First-principles data

Crystal  Symmetry  Case  Method  Remark  Result  experimental value
La2ScO2  I4/mmm  -  DFT-HSE06  doubtful: the k-mesh, or the interpolation on it, may be too coarse  density of states within about 0.2 eV of the Fermi level 0.795 states/eV per atom  -
Mn3Sn  Fm-3m  -4.5% uniaxial strain along [001], other dimensions held  PBEsol+SOC  not the ground state; doubtful  density of states within about 0.2 eV of the Fermi level 0.716 states/eV per atom; largest spin moment on one atom 2.919 μB; largest orbital moment on one atom, in size 0.023 μB  unstrained Mn3Sn (phase not stated): ordered moment = 3 μB (for Mn, approximate, non-collinear 120 degree order)
KLiAuAs  R3m  -  DFT-r2SCAN  -  density of states within about 0.2 eV of the Fermi level 0.041 states/eV per atom  -
cubic perovskite LaTiO3  -  at 8 GPa  DFT (LDA)  -  density of states within about 0.2 eV of the Fermi level 0.393 states/eV per atom  -
Hf2ZrGe2  P4/mbm  -  BEEF-vdW  -  density of states within about 0.2 eV of the Fermi level 0.740 states/eV per atom  -
Ru2CoPt4Al  P4/mmm  -  DFT (LDA)  not the ground state  density of states within about 0.2 eV of the Fermi level 1.208 states/eV per atom; spin polarisation near the Fermi level -20.17 %; largest spin moment on one atom 1.670 μB  -
Nb2MnIn  P4/mmm  -1.5% biaxial strain in the (001) plane  DFT-HSE06  -  density of states within about 0.2 eV of the Fermi level 0.386 states/eV per atom; mean Fermi velocity 6.264 10⁵ m/s  -
CdIn8  I4/mmm  at 2 GPa  DFT-r2SCAN  -  density of states within about 0.2 eV of the Fermi level 0.391 states/eV per atom  -
YGe  F-43m  -  DFT-PBEsol  -  density of states within about 0.2 eV of the Fermi level 1.736 states/eV per atom; mean Fermi velocity 1.996 10⁵ m/s; energy relative to the Cmcm structure 1133 meV/atom  -
WPd8  I4/mmm  +2.4% shear strain between [100] and [001]  DFT-r2SCAN  -  density of states within about 0.2 eV of the Fermi level 0.699 states/eV per atom; energy relative to the unstrained cell 2.734 meV/atom; shear stress 2.437 GPa  -
CrB-type MoB  -  +1% biaxial strain in the (100) plane  DFT-PBEsol  -  density of states within about 0.2 eV of the Fermi level 0.458 states/eV per atom; mean Fermi velocity 5.722 10⁵ m/s; energy relative to the unstrained cell 3.858 meV/atom; mean in-plane stress, positive in tension 6.006 GPa  -
Mg2CdSnSe4  Pmm2  on the lattice of Mg2PbSnSe4  WC  -  density of states within about 0.2 eV of the Fermi level 0.079 states/eV per atom  -